Computed values

When Ta2ZnMgLiN5 [Cc] is calculated with r2SCAN meta-GGA, the ΔEf is -1.07 eV/atom.
We ran r2SCAN meta-GGA on antiperovskite AuRb3O and found that its calculated volume deformation potential aV of the bandgap is 1.46 eV, its bandgap shift per unit pressure is -79.2 meV per GPa and its calculated change in the minimum direct gap per unit volumetric strain is 1.29 eV.